## bare Si0.5Ge0.5(100), with buckled dimers (p(2×2)), surface Si atom (bonded to Si and 2 Ge, and to F of the adsorbate; 0.5 Å below the adsorbate-free surface's top heavy atom; one of 2 alike) beside reacted ClF3 (split into Cl (on Ge) and 3 × F (on Si)), coverage 0.82 per nm²
r2SCAN ΔSCF on r2SCAN+rVV10 geometries results
remark: one random arrangement of the alloy; other products may be lower
Si 2p3/2 core-level binding energy (CLBE, from the surface's pre-adsorption vacuum level, aligned to one measured peak): 105.28 eV
Si 2p3/2 chemical shift referenced to the substrate's own Si 2p3/2 line: 1.07 eV
initial-state contribution to the Si 2p3/2 core-level shift relative to the substrate peak: 0.70 eV
ΔBE_final(Si 2p3/2) vs. substrate peak: 0.37 eV

## bare CoSi2(111), ending in a Si-Co-Si trilayer, surface Si atom (bonded to 3 Co and 3 Si, and to Cl of the adsorbate; level with the adsorbate-free surface's top heavy atom) beside intact adsorbed WCl5, coverage 0.91 per nm²
RPBE ΔSCF on r2SCAN+rVV10 geometries results
remark: its lab check passed, but had no case like this; may be in another magnetic state; at best metastable, as a reacted form is lower
Si 2p3/2 binding energy (referenced to the Fermi level, calibrated to one measured line): 99.62 eV
Si 2p3/2 chemical shift referenced to the substrate's own Si 2p3/2 line: 0.12 eV

## dried amorphous SiO2 surface with strained, exposed Si and a free OH density of 1.4 nm⁻², surface Si atom (bonded to 4 O, and to N of the adsorbate; 1.4 Å below the adsorbate-free surface's top heavy atom) beside intact adsorbed Zr(NEtMe)4, at a coverage of 0.69/nm²
PBEsol ΔSCF on r2SCAN+rVV10 geometries results
remark: its lab check passed, but had no case like this; one small patch, and a learned potential made the glass; the surface is metastable, as it has a lower form; at best metastable, as a reacted form is lower
Si 2p3/2 core-level binding energy (CLBE, from the surface's pre-adsorption vacuum level, aligned to one measured peak): 108.47 eV
Si 2p3/2 chemical shift referenced to the substrate's own Si 2p3/2 line: -0.10 eV

## bare 4H-SiC(11-20), surface Si atom (bonded to 3 C, and to Cl of the adsorbate; level with the adsorbate-free surface's top heavy atom) beside reacted HCl (split into Cl (on Si) and H (on C)), at a coverage of 0.93/nm²
PBEsol ΔSCF on r2SCAN+rVV10 geometries results
remark: other products may be lower
Si 2p3/2 core-level binding energy (CLBE, from the surface's pre-adsorption vacuum level, aligned to one measured peak): 105.64 eV
Si 2p3/2 chemical shift referenced to the substrate's own Si 2p3/2 line: 0.07 eV

## Si(111) slab with every first-layer Si singly terminated by F, surface Si atom (bonded to 3 Si, and to Cl of the adsorbate; 1.6 Å below the adsorbate-free surface's top heavy atom) beside reacted BCl3 (split into BCl2F (with F from the slab, with no bond to the surface) and Cl (on Si)), at a coverage of 0.87/nm²
HSE06 ΔSCF on r2SCAN+rVV10 geometries results
remark: its lab check passed, but had no case like this; an idealized termination; other products may be lower
Si 2p3/2 core-level binding energy (CLBE, from the surface's pre-adsorption vacuum level, aligned to one measured peak): 106.87 eV
Si 2p3/2 chemical shift referenced to the substrate's own Si 2p3/2 line: 0.69 eV

## clean MgO(100) surface, Si atom (bonded to H and 3 Cl, and to O of the surface) of intact adsorbed SiHCl3, at a coverage of 0.71/nm²
HSE06 ΔSCF on r2SCAN+rVV10 geometries results
remark: its lab check passed, but had no case like this; a bond of the surface opens
Si 2p3/2 core-level binding energy (CLBE, from the surface's pre-adsorption vacuum level, aligned to one measured peak): 107.17 eV

## hydroxylated monoclinic HfO2(001), with 7.6 bridging OH per nm², Si atom (in Cl5Si2; bonded to 2 Cl and Si, and to 3 O of the surface) of the adsorbed product of the step O-H* + Si2Cl6 → O-Si(SiCl3)Cl2* + HCl (SiCl3 = trichlorosilyl), coverage 0.95 per nm²
r2SCAN ΔSCF on r2SCAN+rVV10 geometries results
remark: its lab check passed, but had no case like this; the product may have lower forms
Si 2p3/2 core-level binding energy (CLBE, from the surface's pre-adsorption vacuum level, aligned to one measured peak): 107.20 eV

## pristine surface of amorphous Al2O3, Si atom (in C4H12NSi; bonded to N and 2 C, and to O of the surface) of reacted SiMe3(NMe2) (split into C4H12NSi (on Al and O) and CH3 (on Al)), at a coverage of 0.90/nm²
r2SCAN ΔSCF on r2SCAN+rVV10 geometries results
remark: its lab check passed, but had no case like this; one small patch, and a learned potential made the glass; other products may be lower
Si 2p3/2 core-level binding energy (CLBE, from the surface's pre-adsorption vacuum level, aligned to one measured peak): 107.38 eV